DFT results

With r2SCAN, we obtain for Sc2CuS [Cmcm] a lattice parameter a of 3.626 Å, a unit-cell parameter b of 20.90 Å, a lattice constant c of 3.744 Å, a D_calc of 4.342 g/cc, an average distance from each atom to its closest neighbor of 2.556 Å and a shortest interatomic distance of 2.506 Å.